Sc2Au2CuZnAl2 in P-4m2 | PET-MAD-S 1.6 (machine-learned potential) | lowest optical phonon frequency at Γ (imaginary shown as negative) 16.47 cm-1
Li4HCl2Br in P2/m | PBEsol | lowest optical phonon frequency at Γ (imaginary shown as negative) -146.2 cm-1 | average high-frequency dielectric constant 3.341 | static refractive index n(0) averaged over directions 1.828